Calculated properties

compound	space group	system	functional	remark	result
B20 MnSi	P213	(001) surface, 8.9 Å film	PBEsol	-	D(E) averaged from about 0.2 eV below to about 0.2 eV above E_F 0.567 states/eV per atom; electron spin polarization in an energy window around E_F -38.51 %; highest spin moment of any atom 2.553 μB
ZrSnTe4	P2/m	two-dimensional crystal, 2 ML	PBE	doubtful: the k-mesh, or the interpolation on it, may be too coarse	D(E) averaged from about 0.2 eV below to about 0.2 eV above E_F 0.343 states/eV per atom
Ti2PtAu	P4/mmm	-	PBEsol	-	D(E) averaged from about 0.2 eV below to about 0.2 eV above E_F 1.207 states/eV per atom
ordered PtGe0.5Si0.5	Pmma	(100) surface, thickness t = 7.5 Å	PBE	-	D(E) averaged from about 0.2 eV below to about 0.2 eV above E_F 0.287 states/eV per atom